Simulation summary

Q: What does r2SCAN meta-GGA give for RbTlO [C2/m]?
A: The electronic dielectric permittivity ε$_{el}$ (r2SCAN meta-GGA) is 4.59.

Task: estimate the r2SCAN+rVV10 result for Sr3P14 [P21/c].
Answer: calculated Kane energy at the minimum direct band gap 0.34 eV